Simulation summary

[DFT-HSE06] HfZrO4 (hafnium zirconium oxide) [Pc], pair made of a substitutional aluminum impurity at the zirconium site and a substitutional tungsten impurity at the hafnium site, alloy with ordered site occupancies, energetically preferred defect structure taken separately for each charge (remark: not checked against measurements): minimum principal component of the elastic dipole tensor, charge state +1, Fermi level at the valence band maximum (positive for expansion) = -20.3 eV, middle of the three eigenvalues of the elastic dipole P, charge state q = +1, Fermi level pinned at the VBM, P > 0 for expansion = -12.6 eV, elastic dipole tensor, max. principal value (q = +1, E_F at VBM, > 0 for expansion) = 1.2 eV
[DFT-HSE06] quartz (SiO2) [P3_221], pair made of a substitutional magnesium impurity at the silicon site and a substitutional phosphorus impurity at the silicon site, most stable geometry for each charge state (remark: the supercell may bias an open shell's anisotropy; not checked against measurements): lowest principal value of the force dipole tensor at defect charge q = 0 (positive when it dilates the crystal) = -1.1 eV, middle principal value of the elastic dipole tensor P_ij at q = 0 (positive = expands the crystal) = 0.0 eV, largest principal value of the elastic dipole tensor in charge state 0 (positive for lattice expansion) = 6.4 eV
[DFT-r2SCAN] monoclinic HfO2 [P21/c], Lu on Hf's site next to a vacancy of O, in its lowest form at each charge (remark: the supercell may bias an open shell's anisotropy; not checked against measurements): lowest principal value of the force dipole tensor at defect charge q = 0 (positive when it dilates the crystal) = 2.0 eV, middle principal value of the elastic dipole tensor P_ij at q = 0 (positive = expands the crystal) = 2.5 eV, largest principal value of the elastic dipole tensor in charge state 0 (positive for lattice expansion) = 5.2 eV
[DFT-HSE06] 4H-SiC [P63mc], Mg on Si's site next to P on Si's site, in its lowest form at each charge (remark: not checked against measurements): minimum principal component of the elastic dipole tensor, charge state -1, Fermi level at the valence band maximum (positive for expansion) = 5.5 eV, middle of the three eigenvalues of the elastic dipole P, charge state q = -1, Fermi level pinned at the VBM, P > 0 for expansion = 7.8 eV, elastic dipole tensor, max. principal value (q = -1, E_F at VBM, > 0 for expansion) = 8.0 eV